Q: What does TM give for Ga substituting for Ge in wurtzite-stannite Cu2CdGeS4 (Pmn21) (1 in 4) (remark: doubtful: it includes the strain energy of another functional's geometry)?
A: The substitutional energy is -0.5 eV.

Q: What does SG4 give for an Al2 In1 N1 P2(100) slab (Imm2, orthorhombic) (film thickness 3.8 Å)?
A: The CBM depth below vacuum is 3.3 eV.

Task: estimate the DFT-PBEsol result for Au at the Si position (AuSi) in monoclinic Pt$_3$Si (1 out of 8).
Answer: N(E) within ~0.4 eV of E$_F$ 0.482 states/eV per atom

Q: What does DFT (LDA) give for a S1 Sb2 W1(010) slab (C2/m, monoclinic) (film thickness 7.9 Å)?
A: The electron work function is 4.4 eV.

Q: What does DFT-HSE06 give for B at the Se position (BSe) (3-fold site) in La1 Rh6 Se8 (R$\bar{3}$, rhombohedral) (1 out of 16)?
A: The N(E) within ~0.4 eV of E$_F$ is 0.330 states/eV per atom.

Q: What does LDA+U give for Gd1 In1 Pd6 Y1 (P3m1, trigonal) (remark: doubtful: it includes the strain energy of another functional's geometry)?
A: The enthalpy of mixing ΔH$_{mix}$ from the P$\bar{3}$m1 end members Gd$_2$Pd$_6$In and Y$_2$Pd$_6$In is -0.064 meV/atom.

Task: estimate the DFT-PBEsol result for Ga at the Pt position (GaPt) in Cu3Au-type Pt$_3$In (1 out of 24).
Answer: substitutional energy -0.9 eV

Task: estimate the PBEsol+DMFT result for In3 Rh2 (P$\bar{3}$m1, trigonal).
Answer: highest long-lived on-site d-electron moment in the paramagnetic (PM) phase 0.062 μ_B, largest instantaneous d-electron local moment 1.133 μ_B and quasiparticle mass enhancement 1/Z 1.083

Task: estimate the DFT-r2SCAN result for a neutral V-on-Sc antisite in ScV3B8 (P6/mmm) (48-atom cell).
Answer: N(E) within ~0.4 eV of E$_F$ 0.351 states/eV per atom

Q: What does DFT-PBEsol give for Pd7 Sn8 (P2/m, monoclinic)?
A: The mean atomic volume is 20 Å3/atom.

Q: What does DFT-PBEsol give for a neutral vacancy on the Ta sublattice (VTa) in Fr1 Rb2 Ta1 Te4 (I$\bar{4}$2m, tetragonal) (32-atom host supercell, chemical potentials taken from the elemental phases)?
A: The energy of formation is 3.9 eV.

Q: What does PET-OMat-S (machine-learned potential) give for Ir1 Ni1 Pt4 Si4 (Pm, monoclinic)?
A: The mean atomic volume is 15 Å3/atom.

Q: What does GFN1-xTB (tight binding) give for Mo2 Nb1 Se8 W1 (Cm, monoclinic)?
A: The N(E) within ~0.4 eV of E$_F$ is 0.453 states/eV per atom.

Task: estimate the r2SCAN+D3(BJ) result for Cl at the Se position (ClSe) in La4 S1 Se1 Te2 (P2/m, monoclinic) (1 out of 4) (remark: doubtful: the average over energy may be far from the value at the Fermi level itself, and can even change the other way).
Answer: N(E) within ~0.4 eV of E$_F$ 0.530 states/eV per atom

Task: estimate the MACE-MPA-0 (machine-learned potential) result for the (110) surface of Co4PtNi (Pmm2) (8.2 Å film).
Answer: surface energy per unit area 1.9 J/m^2

Task: estimate the r2SCAN+D3(BJ) result for Ga3 In1 Se2 Te2 (Cm, monoclinic).
Answer: mean atomic volume 29 Å3/atom

Q: What does DFT-PBEsol give for a neutral vacancy on the La sublattice (VLa) in Ga1 La1 Rh1 (P6$_3$/mmc, hexagonal) (24-atom host supercell, chemical potentials taken from the elemental phases)?
A: The energy of formation is 3.8 eV.

Q: What does DFT-r2SCAN give for In3 Sb2 Sc3 Te4 (P$\bar{1}$, triclinic)?
A: The mean atomic volume is 29 Å3/atom.

Task: estimate the DFT-PBEsol result for a Nb2 Pd1 Si2(100) slab (P4/mbm, tetragonal) (film thickness 15.9 Å).
Answer: N(E) within ~0.2 eV of E$_F$ 0.727 states/eV per atom

Task: estimate the HISS result for an Al1 C1 Y1(110) slab (Cmcm, orthorhombic) (film thickness 6.5 Å).
Answer: N(E) within ~0.2 eV of E$_F$ 0.156 states/eV per atom

Task: estimate the PBEsol+SOC result for Ga1 Ir2 U2 (P4/mbm, tetragonal).
Answer: N(E) within ~0.4 eV of E$_F$ 1.916 states/eV per atom, highest spin moment of any atom 0.286 μ_B and magnitude of the largest atomic orbital magnetic moment 0.475 μ_B

Task: estimate the HSEsol result for a C3 Hf1 Ti2(100) slab (I4/mmm, tetragonal) (film thickness 9.4 Å).
Answer: calculated VBM–CBM gap 0.0 eV

Task: estimate the SevenNet-0 (machine-learned potential) result for an As2 Bi1 Y3(10$\bar{1}$0) slab (P$\bar{3}$m1, trigonal) (film thickness 14.3 Å).
Answer: surface energy per unit area 1.3 J/m^2

Q: What does evGW0@PBEsol give for a neutral Te vacancy (next to 3 Pb and 3 Sr) in SrPb2Te3 (P-3m1) (24-atom cell)?
A: The calculated width of the largest electronic gap close to E$_F$ is 1.016 eV and the calculated HOMO-LUMO gap is 1.016 eV.

Task: estimate the r2SCAN+rVV10 result for As substituting for Ge in Ca3IrIn3Ge2 (P31m) (1 in 6).
Answer: substitutional energy -1.2 eV

Task: estimate the r2SCAN+SOC result for Ge at the Ga position (GeGa) (next to 5 Ga, 1 Sn and 6 Ti) in Ga5 Sn1 Ti4 (P4/m, tetragonal) (1 out of 15) (remark: doubtful: it includes the strain energy of another functional's geometry).
Answer: substitutional energy 0.2 eV

Q: What does N12 give for Li1 S1 Sb1 (P2$_1$/m, monoclinic)?
A: The mean atomic volume is 23 Å3/atom.

Task: estimate the TM result for O at the F position (OF) in F6 Re1 Zn1 (R$\bar{3}$, rhombohedral) (4.17% O-doped).
Answer: M$_{tot}$ per cell 9 μ_B and highest spin moment of any atom 2.479 μ_B

Task: estimate the DFT-HSE06 result for C3 Hf4 N3 Y2 (P2/m, monoclinic) (remark: doubtful: it includes the strain energy of another functional's geometry).
Answer: E$_{form}$ -1.4 eV per atom

Task: estimate the DFT-r2SCAN result for a P1 Pd1 Sr1(11$\bar{2}$0) slab (P$\bar{6}$m2, hexagonal) (film thickness 8.2 Å).
Answer: electron work function 3.4 eV

Q: What does r2SCAN+D3(BJ)-ATM give for a neutral vacancy on the Mg sublattice (VMg) (site 1 of 3) in Ag6 Al1 Mg5 (C2/m, monoclinic) (24-atom host supercell, chemical potentials taken from the elemental phases)?
A: The energy of formation is 1.4 eV.

Q: What does vdW-DF-cx give for Ag at the Rh position (AgRh) (site 5 of 7) in Co1 Rh1 (P3m1, trigonal) (14.3% Ag-doped)?
A: The N(E) within ~0.4 eV of E$_F$ is 1.285 states/eV per atom, the spin polarisation near the Fermi level is -16.77 %, the M$_{tot}$ per cell is 12.96 μ_B and the highest spin moment of any atom is 1.772 μ_B.